Computed values

| Formula | Space group | Method | net spin moment [Bohr magnetons per atom] |
|---|---|---|---|
| Co4Ga3Al | P4/mmm | r2SCAN | 0.00 |